DFT results

With RPBE//r²SCAN+rVV10, we obtain for the etch step Cl2(g) → Cl (held as an anion, near the surface but with no covalent bond to it) + Cl (on a further Si and a further Si), with the surface's Si-Si parted (the first reaction of Cl2 near the Si-Si back bond of (*Si)2SiCl2; once the site has reacted with 1 HCl) on H-terminated Si(100)-(2×1), one H per dimer atom (1.18 nm² slab cell) (remark: r2SCAN+rVV10 missed its lab check on barriers; a lower path may exist; another bond may react more easily) an activation energy Ea, referenced to the adsorbed state of 0.63 eV, a ΔETS (relative to the separated reactants) of 0.78 eV, an Eb,rev of 1.03 eV and an overall energy barrier (largest energy rise from any state to any later state) of 0.78 eV.

Calculations on the etch step (*O)3Si(OCH3) + H2O(g) → (*O)3Si(OH) + CH3OH(g) (H2O replacing OCH3) on SiO2(101) surface in the α-cristobalite phase with a silanol number of 4.9 OH/nm² (single silanols) (A_cell = 1.63 nm²) with HSE06-D3(BJ)//r²SCAN+rVV10 (remark: r2SCAN+rVV10 missed its lab check on barriers) yield a forward barrier from the adsorbed state of 1.64 eV, a ΔETS vs. isolated reactants of 0.95 eV and a reverse barrier height measured from the adsorbed product state of 1.49 eV.

With optB88-vdW//r²SCAN+rVV10, we obtain for the reaction Mo(cht)(CO)2* + H2 → MoH(CO)2(cht·H)* on amorphous Al2O3 with 7.2 OH per nm², carrying the product of Mo(cht)(CO)3 → Mo(cht)(CO)2* + CO (in-plane cell area 1.11 nm²) (remark: not checked against measurements; a higher saddle may lie on the way; one patch of a glass that a learned potential made; the slab has a lower form) an activation energy Ea referenced to the adsorbed state of 1.16 eV and a saddle-point energy relative to the isolated reactants of 1.00 eV.

Calculations on the reaction MoO2Br* + H2 → MoHO2* + HBr on β-Si3N4(0001) with 6.0 OH and 6.0 NH per nm², carrying the product of O-H* + MoO2Br2 → O-MoO2Br* + HBr (1.50 nm² cell) with rev-vdW-DF2//r²SCAN+rVV10 (remark: not checked against measurements; the reference surface relaxed to a lower form; the slab has a lower form) yield an activation energy Ea referenced to the adsorbed state of 1.46 eV, a saddle-point energy relative to the isolated reactants of 1.39 eV, a reaction energy with the products still adsorbed, referenced to the separated reactants of 1.19 eV, a ΔE, separated reactants → separated products of 1.45 eV and a reaction energy for desorption of the gaseous product of 0.26 eV.

With r²SCAN+rVV10, we obtain for the reaction Br* + H* → HBr(g) (recombinative desorption) at neighbouring atoms of two dimers in one row (Ge-Br and Ge-H) on otherwise clean germanium (001)-(2×1) surface (in-plane supercell area 2.56 nm²) (remark: this method missed its lab check on barriers; no saddle was found) an activation energy Ea of 1.97 eV.

Calculations on the reaction H(g) + NH2* → NH* + H2(g) (abstraction by a radical) at a surface Si atom on otherwise H-covered (11-20) surface of 4H-SiC (adjacent C-H group, surface supercell of 1.07 nm²) with HSE06-D3(BJ)//r²SCAN+rVV10 (remark: r2SCAN+rVV10 missed its lab check on barriers) yield an Ea (relative to the adsorbed state) of 0.56 eV, an energy of the transition state above the separated reactants of 0.55 eV, an activation energy of the reverse reaction starting from the adsorbed products of 0.31 eV and an overall energy barrier including desorption (largest rise from any state to a later one) of 0.56 eV.

Calculations on the reaction O-H* + SiMe3(NMe2) → O-SiMe3* + HNMe2 (SiMe3(NMe2) = (dimethylamino)trimethylsilane) on Mo native oxide, modeled as a-MoO3 with 4.1 OH/nm² (in-plane cell area 1.46 nm²) with r²SCAN+rVV10 (remark: this method missed its lab check on barriers; a lower, reacted state exists; an electron probably moves on adsorption; from a constrained structure, not a true saddle; one patch of a glass that a learned potential made; the adsorbed molecule is an ion) yield an activation energy Ea referenced to the adsorbed state of 0.30 eV.

With rev-vdW-DF2 on r²SCAN+rVV10 geometries, we obtain for the reaction Si-C + HBr → Si-Br + H-C of one molecule with one Si-C bond in amorphous SiCN:H with a hydrogen content of 39 at.% (simulation cell Si36N22C28H54) (bond with the minimum transition-state energy among those sampled) (remark: barely checked against measurements; the glass is a bond-switching model; probably about 0.2 eV too low, to judge by coupled cluster on molecules; the molecule may have easier ways to react) an ETS − E(lowest state of the molecule beside the bond) of 0.34 eV.

Calculations on the ligand transfer Cl* + HCOOH → HCOO* + HCl, which hands HCOO to a top Ni atom (originally bonded to 5 Cl) on NiCl2(10-14) (1.44 nm² cell) with HSE06-D3(BJ)//r²SCAN+rVV10 (remark: r2SCAN+rVV10 missed its lab check on barriers; a lower path may exist) yield an activation energy Ea, referenced to the adsorbed state of 1.20 eV, a ΔETS (relative to the separated reactants) of 0.30 eV, an Ea,rev (from the adsorbed products) of 0.03 eV and an overall barrier including desorption (largest rise from any state to a later one) of 1.41 eV.

Calculations on the reaction ethanedithiol → HS* + C2H4* + HS* (in which further bonds part too; ethanedithiol = 1,2-ethanedithiol) on bare Cu(111) slab (in-plane cell area 0.88 nm²) with rev-vdW-DF2//r²SCAN+rVV10 (remark: r2SCAN+rVV10 missed its lab check on barriers) yield an activation energy Ea referenced to the adsorbed state of 0.59 eV and a saddle-point energy relative to the isolated reactants of -0.35 eV.

Calculations on the reaction IMe → C5H8N2* (in which its C bonds to the surface's N; IMe = 1,3-dimethylimidazol-2-ylidene) on clean TiN(100) surface (in-plane cell area 1.16 nm²) with r²SCAN+rVV10 (remark: this method missed its lab check on barriers) yield an activation energy Ea referenced to the adsorbed state of 0.86 eV and a saddle-point energy relative to the isolated reactants of -0.72 eV.

Calculations on the reaction Si-H + NH3 → Si-NH2 + H2 of one molecule with one Si-H bond in a-SiN:H ([H] = 20 at.%, cell composition Si44N62H26) (site-averaged over 3 representative bonds) with PBE0-D3(BJ) on r²SCAN+rVV10 geometries (remark: barely checked against measurements; the glass is a bond-switching model; probably about 0.2 eV too low, to judge by coupled cluster on molecules) yield an ETS − E(lowest state of the molecule beside the bond) of 2.22 eV.